Simulation summary

FrNaCdS$_{2}$ (space group I$\bar{4}$m2)
functional: r2SCAN+rVV10
average atomic basin volume of francium from Bader analysis: 41.8 Å3
average atomic basin volume of sodium from Bader analysis: 8.4 Å3
average atomic basin volume of cadmium from Bader analysis: 21.4 Å3
average atomic basin volume of sulfur from Bader analysis: 34.1 Å3

BrIK4O (space group I4mm, no. 107)
functional: r2SCAN+rVV10
ab-plane effective electron mass: 0.39 m0
electron mass parallel to the c-axis: 0.44 m0